Cd4TeS3 (P-43m), (110) face by HSE06, as a correction to r2SCAN+rVV10 -> ionization energy (HSE06) 6.26 eV, HSE06 electron affinity of the most stable surface 4.57 eV
LuYO2(O2) (Cm), (11-1) surface by HSE06, as a correction to r2SCAN+rVV10 -> ionization energy (HSE06) 6.67 eV, electron affinity χ calculated with HSE06 0.82 eV
chalcopyrite AgAlSe2 (I-42d), (101) surface by HSE06, as a correction to r2SCAN+rVV10 -> ionization energy (HSE06) 6.29 eV, HSE06 electron affinity of the most stable surface 3.95 eV
Ca2Ni3O8 (C2/m), (100) surface by HSE06, as a correction to r2SCAN+U+rVV10 (remark: about 3.5 eV more on a face of like energy; a learned potential puts a cut that couldn't be used 0.40 J/m² lower) -> ionization energy (HSE06) 3.82 eV, HSE06 electron affinity of the most stable surface 1.34 eV